With r²SCAN+U+rVV10, we obtain for MgMn2Cl6 in Pnnm a crystallographic density Dx of 2.92 g/cm3 and a decomposition energy (negative if stable) of 14 meV per atom.
Calculations on Ra2MnReO6 in Fm-3m, cubic with DFT (r2SCAN) yield a net magnetization of 0.4 μB per atom.